DFT results

* the aqueous cleavage of the Si-N bond of Si(NH2)2(OH)-NHSiH3 (a cluster model of silicon nitride) by OH⁻, 6 further explicit waters, etchant at 1 mol/L, associative path: B3LYP-D4/C-PCM (remark: this method missed its lab check; ωB97M-V's Si-N barriers are far below those from measured etch rates) Gibbs energy rise at 25 °C (between the two points that set ωB97M-V's barrier) 64.5 kJ/mol
* the aqueous cleavage of the Zr-O bond of Zr(OH)3-OZr(OH)3 (a cluster model of ZrO2) by HF2⁻, 3 further explicit waters, etchant at 1 mol/L, a path on which the metal first binds the new group: B3LYP-D4/C-PCM (remark: this method missed its lab check; the metal has fewer neighbors than in many solids, so may react far more easily than its film; the metal may hold too few waters; ωB97M-V's barriers on metals are below measured ones; forms with a further bridge, which can be much lower, were left out) Gibbs energy rise at 25 °C (between the two points that set ωB97M-V's barrier) 53.1 kJ/mol
* aqueous-phase reaction of H2O with SiH(SiH3)2-SiH3 (Si cluster model) that breaks the Si-Si bond, neat H₂O, direct path not via an adduct, 4 added explicit H₂O: B3LYP-D4/C-PCM (remark: this method missed its lab check) Gibbs energy rise at 25 °C (between the two points that set ωB97M-V's barrier) 160.7 kJ/mol
* the aqueous cleavage of the Si-H bond of SiH(SiH3)(OH)-H (a cluster model of silicon) by HF2⁻, 3 further explicit waters, etchant at 1 mol/L, associative path: B3LYP-D4/C-PCM (remark: this method missed its lab check) Gibbs energy rise at 25 °C (between the two points that set ωB97M-V's barrier) 61.5 kJ/mol